crystal, case, functional, remark, result
near-interface P vacancy in a pseudomorphic In0.5Ga0.5As/InP(001) heterostructure, "5.2 Å into the InP from interface 1, at a site bonded to 4 In", HSE06, one site in one model; one charge is only metastable; this method missed its lab check, "Et − Ev (+3/+2), In0.5Ga0.5As -0.04 eV; trap depth below the In0.5Ga0.5As conduction band edge, +3/+2 transition 0.56 eV; Et − Ev (+3/+2), InP 0.42 eV; trap depth below the InP conduction band edge, +3/+2 transition 0.90 eV; Et − Ev (+3/+1), In0.5Ga0.5As -0.24 eV; trap depth below the In0.5Ga0.5As conduction band edge, +3/+1 transition 0.75 eV"
Ga at the As site near the In0.5Ga0.5As(110) interface with Al2O3 on top, "5.1 Å into the In0.5Ga0.5As from interface 1, the upper (110) face of In0.5Ga0.5As against Al2O3, at a site bonded to 2 Ga + 2 In", r²SCAN, one site in one model; one charge is only metastable; the same calculation in HSE06 missed its lab check, "Et − Ev (+2/+1), In0.5Ga0.5As -0.43 eV; Et − Ev (+1/0), In0.5Ga0.5As -0.17 eV; Et − Ev (-1/-2), In0.5Ga0.5As 0.40 eV"
an As vacancy near the interface of pseudomorphic In0.5Al0.5As on In0.5Ga0.5As(001), "0.7 Å into the In0.5Ga0.5As from interface 1, at a site bonded to 1 Al + 1 Ga + 2 In", HSE06, one site in one model; one charge is only metastable; the defect moves or rebonds away from this site; not converged with the cell's size; this method missed its lab check, "Et − Ev (-1/-3), In0.5Ga0.5As 1.13 eV; trap depth below the In0.5Ga0.5As conduction band edge, -1/-3 transition -0.61 eV; Et − Ev (-1/-3), In0.5Al0.5As 1.35 eV; trap depth below the In0.5Al0.5As conduction band edge, -1/-3 transition -0.02 eV; Et − Ev (-2/-3), In0.5Ga0.5As 1.07 eV; trap depth below the In0.5Ga0.5As conduction band edge, -2/-3 transition -0.56 eV"